Calculated properties

Within DFT (r2SCAN), BaCa3Ir [P63/mmc] is found to have a calculated band gap with SOC of 0.00 eV.

Within DFT (r2SCAN), In<sub>3</sub>Au<sub>8</sub> [C2/m, #12] is found to have a calculated band gap with SOC of 0.00 eV.

Within hybrid DFT (HSE06), InAu<sub>4</sub>Sb [Cm, #8] is found to have a calculated band gap with SOC of 0.00 eV.

Mn<sub>2</sub>WTi [Fm-3m, #225] was studied in DFT (r2SCAN), where its calculated band gap with SOC equals 0.00 eV.

Within r2SCAN+rVV10, UMnLiSe<sub>4</sub> [Imma, #74] is found to have a calculated band gap with SOC of 0.00 eV.

Within hybrid DFT (HSE06), Nb2CBi2 [R-3m] is found to have a calculated band gap with SOC of 0.00 eV.

Ba5Sb [C2/m] was studied in DFT (r2SCAN), where its calculated band gap with SOC equals 0.00 eV.

IrAlMnO<sub>6</sub> [P-31c, #163] was studied in r2SCAN+U, where its calculated band gap with SOC equals 0.00 eV.

AuPd<sub>3</sub>Zr<sub>8</sub> [P4/mmm, #123] was studied in DFT (r2SCAN), where its calculated band gap with SOC equals 0.00 eV.

GaBiSe [P3m1, #156] was studied in hybrid DFT (HSE06), where its calculated band gap with SOC equals 0.00 eV.

Within DFT (r2SCAN), Ir<sub>2</sub>Ni<sub>5</sub>Fe [Pbam, #55] is found to have a calculated band gap with SOC of 0.00 eV.

SnCaGe [P3m1, #156] was studied in DFT (r2SCAN), where its calculated band gap with SOC equals 0.00 eV.

MgPt2Ga2 [Pmmn] was studied in DFT (r2SCAN), where its calculated band gap with SOC equals 0.00 eV.

Within r2SCAN+rVV10, Bi<sub>2</sub>RhMg<sub>6</sub> [Immm, #71] is found to have a calculated band gap with SOC of 0.00 eV.

TaSe<sub>3</sub> [P2<sub>1</sub>/m, #11] was studied in hybrid DFT (HSE06), where its calculated band gap with SOC equals 0.00 eV.

K3Pa2NpSe6 [C2/m] was studied in r2SCAN+rVV10, where its calculated band gap with SOC equals 0.00 eV.

Tl5AsTe [P21/m] was studied in r2SCAN+rVV10, where its calculated band gap with SOC equals 0.00 eV.

Within DFT (r2SCAN), SnAu<sub>2</sub>BaGe [P4/nmm, #129] is found to have a calculated band gap with SOC of 0.00 eV.

Within DFT (r2SCAN), Ni<sub>2</sub>ZrHf<sub>3</sub> [Fmm2, #42] is found to have a calculated band gap with SOC of 0.00 eV.

Sn<sub>2</sub>Au<sub>3</sub>Sb<sub>2</sub> [C2/m, #12] was studied in r2SCAN+rVV10, where its calculated band gap with SOC equals 0.00 eV.

Within r2SCAN+rVV10, BiSnBa<sub>2</sub>P [P2<sub>1</sub>/m, #11] is found to have a calculated band gap with SOC of 0.00 eV.

InIrNiZr [F-43m, #216] was studied in DFT (r2SCAN), where its calculated band gap with SOC equals 0.00 eV.

Pd2GaSb [P21/c] was studied in hybrid DFT (HSE06), where its calculated band gap with SOC equals 0.00 eV.

Within hybrid DFT (HSE06), PtTa<sub>2</sub>Te<sub>7</sub> [C2/m, #12] is found to have a calculated band gap with SOC of 0.00 eV.